First-principles data

We ran PBE on scheelite SrWO4 (I41/a) and found that its D_calc is 6.10 g/cm³, its energy above the convex hull of competing phases is -138 meV atom⁻¹ and its crystal binding energy relative to isolated atoms is 6.44 eV/atom. Experiment gives SrWO4 (I41/a) a density of 6.372 g/cm³ (tetragonal, X-ray).
When nickel aluminum sulfide (NiAl₂S₄) (P-3m1) is calculated with r2SCAN, the D_calc is 2.87 g/cm³ and the crystal binding energy relative to isolated atoms is 4.41 eV/atom.
We ran r2SCAN on intermetallic MnFeNi₄Ga₂ (R-3m) and found that its D_calc is 8.52 g/cm³, its energy above the convex hull of competing phases is 17 meV atom⁻¹, its crystal binding energy relative to isolated atoms is 4.33 eV/atom and its density of states at the Fermi level is 0.65 per eV per atom.
When F₃Li₄O₂V (C2/m) is calculated with r2SCAN+U, the D_calc is 3.29 g/cm³ and the energy above the convex hull of competing phases is 33 meV atom⁻¹.
When intermetallic Na₂CdPb (P6₃/mmc) is calculated with r2SCAN, the D_calc is 5.30 g/cm³, the crystal binding energy relative to isolated atoms is 1.75 eV/atom and the density of states at the Fermi level is 0.06 per eV per atom.
We ran r2SCAN on Li2NiO2 (Immm) and found that its D_calc is 3.77 g/cm³, its energy above the convex hull of competing phases is -27 meV atom⁻¹ and its crystal binding energy relative to isolated atoms is 4.38 eV/atom.
When potassium technetium bromide (KTcBr₅) (C2/m) is calculated with r2SCAN+rVV10, the D_calc is 4.29 g/cm³, the energy above the convex hull of competing phases is 109 meV atom⁻¹, the crystal binding energy relative to isolated atoms is 3.05 eV/atom and the density of states at the Fermi level is 0.34 per eV per atom.
We ran r2SCAN+rVV10 on Cl₄Cs₂I₂Mg (P4/mmm) and found that its D_calc is 3.33 g/cm³, its energy above the convex hull of competing phases is 36 meV atom⁻¹ and its crystal binding energy relative to isolated atoms is 3.07 eV/atom.
We ran r2SCAN on intermetallic ThMgAg₂ (Fm-3m) and found that its D_calc is 8.60 g/cm³, its energy above the convex hull of competing phases is 11 meV atom⁻¹, its crystal binding energy relative to isolated atoms is 3.50 eV/atom and its density of states at the Fermi level is 0.47 per eV per atom.
When sodium calcium yttrium sulfide (NaCaYS₃) (Imm2) is calculated with r2SCAN, the D_calc is 3.05 g/cm³, the energy above the convex hull of competing phases is 17 meV atom⁻¹ and the crystal binding energy relative to isolated atoms is 4.92 eV/atom.
When YBr (R-3m) is calculated with r2SCAN+D4, the D_calc is 4.53 g/cm³, the energy above the convex hull of competing phases is 7 meV atom⁻¹ and the density of states at the Fermi level is 0.57 per eV per atom.
We ran r2SCAN on SrHg2 (I4/mmm) and found that its D_calc is 9.61 g/cm³, its energy above the convex hull of competing phases is 49 meV atom⁻¹, its crystal binding energy relative to isolated atoms is 1.42 eV/atom and its density of states at the Fermi level is 0.30 per eV per atom.
We ran r2SCAN on lanthanum sulfate (C222) and found that its D_calc is 3.31 g/cm³, its energy above the convex hull of competing phases is 58 meV atom⁻¹ and its crystal binding energy relative to isolated atoms is 5.27 eV/atom. In the lab, La2(SO4)3 (C2/c) shows a density of 3.6 g/cm³ (288 K).
When vanadium oxyhydroxide (P2₁2₁2₁) is calculated with r2SCAN+rVV10, the D_calc is 4.32 g/cm³, the energy above the convex hull of competing phases is 6 meV atom⁻¹ and the crystal binding energy relative to isolated atoms is 5.35 eV/atom. Experimentally, VO(OH) (montroseite, Pnma) has a density of 4 g/cm³.
We ran r2SCAN on intermetallic YbGa₂ (P6₃/mmc) and found that its D_calc is 8.61 g/cm³, its energy above the convex hull of competing phases is -55 meV atom⁻¹, its crystal binding energy relative to isolated atoms is 3.24 eV/atom and its density of states at the Fermi level is 0.29 per eV per atom.
When silver bismuth tungstate (I-4) is calculated with r2SCAN, the D_calc is 8.34 g/cm³, the energy above the convex hull of competing phases is 11 meV atom⁻¹ and the crystal binding energy relative to isolated atoms is 5.52 eV/atom.
When Bi₂₅Cl₂₇O₂₄ (P1) (non-spin-polarized) is calculated with r2SCAN+rVV10, the D_calc is 6.54 g/cm³ and the crystal binding energy relative to isolated atoms is 3.67 eV/atom.
When lanthanum copper arsenide (La₃Cu₃As₄) (I-43d) is calculated with r2SCAN, the D_calc is 7.16 g/cm³ and the crystal binding energy relative to isolated atoms is 4.53 eV/atom.
When SrVReO6 (P4/nmm) is calculated with r2SCAN+U, the D_calc is 6.25 g/cm³, the energy above the convex hull of competing phases is 54 meV atom⁻¹ and the density of states at the Fermi level is 0.13 per eV per atom.
We ran r2SCAN on NbFeCoGe (F-43m) and found that its D_calc is 8.99 g/cm³, its crystal binding energy relative to isolated atoms is 5.09 eV/atom and its density of states at the Fermi level is 0.218 per eV per atom.
We ran r2SCAN+rVV10 on lutetium bismuth chloride (LuBiCl₆) (P2₁/m) and found that its D_calc is 5.17 g/cm³, its energy above the convex hull of competing phases is 10 meV atom⁻¹ and its crystal binding energy relative to isolated atoms is 3.79 eV/atom.
We ran r2SCAN on nickel manganese sulfide (NiMnS₂) (R-3m) and found that its D_calc is 4.77 g/cm³, its energy above the convex hull of competing phases is 40 meV atom⁻¹ and its crystal binding energy relative to isolated atoms is 4.21 eV/atom.
We ran r2SCAN+rVV10 on Cl₂NbS₂ (C2/m) and found that its D_calc is 3.50 g/cm³, its energy above the convex hull of competing phases is -52 meV atom⁻¹ and its crystal binding energy relative to isolated atoms is 4.39 eV/atom. Measurements on it find a density of 3.45 g/cm³ (monoclinic, X-ray density).
We ran r2SCAN on H₂K₂P (Imm2) and found that its D_calc is 1.54 g/cm³ and its crystal binding energy relative to isolated atoms is 2.29 eV/atom.